formula & symmetry & case & functional & remark & surface energy [J/m2] \\
\hline
Ca2ZnN2 & I4/mmm & (100) surface, 5.3 Å film & r2SCAN & - & 1.5 \\
Cu2 La3 Zn7(100) slab & C2/m & 4.4 Å film & PBEsol & - & 1.1 \\
Al1 As3 Ga2(10$\bar{1}$0) slab & P31m & 6.0 Å film & LDA & doubtful: it includes the strain energy of another functional's geometry & 0.8 \\
ordered IrIn$_{0.5}$Ga$_{0.5}$(110) slab & P4/mmm & 12.6 Å film & PBEsol & - & 1.7 \\
Po3 Ra2 Sr1(10$\bar{1}$0) slab & P$\bar{3}$m1 & 8.7 Å film & HSE06 & doubtful: it includes the strain energy of another functional's geometry & 0.5 \\
Rh3 Sn1(10$\bar{1}$0) slab & P6$_3$/mmc & 9.6 Å film & r2SCAN & - & 1.4 \\
Au2 Ba5 Sr2(11$\bar{2}$0) slab & P$\bar{3}$m1 & 6.7 Å film & PBEsol & - & 0.4 \\
Br2 Cl4 Cs2 Zr1(001) slab & C2/m & 12.2 Å film & TM & doubtful: it includes the strain energy of another functional's geometry & 0.1 \\